- Sc2Rh5ZnB2 (P4/mbm, no. 127), neutral B antisite on the Zn site, 40-site supercell: DFT-r2SCAN average outward movement of the atoms coordinating the defect site -0.119 Å, maximum change in position of a host atom 0.125 Å
- NiPS (Pca2_1, no. 29), neutral missing Ni atom, 24-site supercell: DFT-r2SCAN average outward movement of the atoms coordinating the defect site 0.018 Å, maximum change in position of a host atom 0.074 Å